{"formula": "NaLiFe(PO4)F", "sg": "Pnma", "xc": "r²SCAN+U", "nearest neighbours (P–O) [Å]": 1.51, "nearest neighbours (Li–F) [Å]": 1.82, "nearest neighbours (Li–O) [Å]": 1.98, "nearest neighbours (Fe–O) [Å]": 2.04, "nearest neighbours (Na–O) [Å]": 2.24}
{"formula": "InSiP3", "sg": "Pnma", "xc": "r²SCAN", "nearest neighbours (P–P) [Å]": 2.17, "nearest neighbours (Si–P) [Å]": 2.24, "nearest neighbours (In–P) [Å]": 2.63}
{"formula": "HfPt6Ag", "sg": "P4/mmm", "xc": "r²SCAN", "nearest neighbours (Hf–Pt) [Å]": 2.80, "nearest neighbours (Pt–Pt) [Å]": 2.80, "nearest neighbours (Pt–Ag) [Å]": 2.82}
{"formula": "Na2Co2(C2O4)3·2H2O", "sg": "P21/c", "xc": "r²SCAN+U+rVV10", "nearest neighbours (H–O) [Å]": 0.98, "nearest neighbours (C–O) [Å]": 1.24, "nearest neighbours (Co–O) [Å]": 2.05, "nearest neighbours (Na–O) [Å]": 2.29}
{"formula": "BaPt4Ge", "sg": "C2/m", "xc": "r²SCAN", "nearest neighbours (Pt–Ge) [Å]": 2.44, "nearest neighbours (Ba–Pt) [Å]": 3.23}
{"formula": "Ca2Zn4Ga3Ge", "sg": "P-4m2", "xc": "r²SCAN", "nearest neighbours (Zn–Ga) [Å]": 2.45, "nearest neighbours (Zn–Ge) [Å]": 2.59, "nearest neighbours (Ca–Ga) [Å]": 3.18}
{"formula": "BaPt4Sn12", "sg": "Im-3", "xc": "r²SCAN", "nearest neighbours (Pt–Sn) [Å]": 2.69, "nearest neighbours (Ba–Sn) [Å]": 3.63}
{"formula": "Rb3NpTi2O8", "sg": "P-3m1", "xc": "r²SCAN", "nearest neighbours (Ti–O) [Å]": 1.69, "nearest neighbours (Np–O) [Å]": 2.14, "nearest neighbours (Rb–O) [Å]": 2.67}